Computed values

When InLuK2O4 [#10] is calculated with r2SCANh, the calculated smallest direct gap is 3.947 eV.

We ran r²SCAN on Al2B2AsP3 [Pm] and found that its calculated smallest direct gap is 0.955 eV.